With r2SCAN meta-GGA, we obtain for Zr2CSe (R-3m) an average net Bader charge per Zr atom of 1.77 e, an average net Bader charge per C atom of -2.24 e and an average net Bader charge per Se atom of -1.30 e.